r2SCAN+U predicts that Ba₃Ni₂TaO₉ in #8 has an E_form of -2.47 eV/atom.
GGA-PBEsol gives Cs₂TlSb₃ in #160 an E_form of -0.33 eV/atom.
r²SCAN predicts that Ni₅Be₄P in #83 has an E_form of -0.40 eV/atom.
r2SCAN+rVV10 predicts that Nb₂VS₄ in #7 has an E_form of -1.34 eV/atom.
r2SCAN+rVV10 gives Y₂SbAs in #141 an E_form of -1.58 eV/atom.
r2SCAN+U+rVV10 gives Cr2VO6 in Pna21 an E_form of -2.25 eV/atom.
r²SCAN predicts that KAgPbF6 in R3 has an E_form of -2.15 eV/atom.
r2SCAN+rVV10 predicts that PbSbO₂I in #107 has an E_form of -1.19 eV/atom.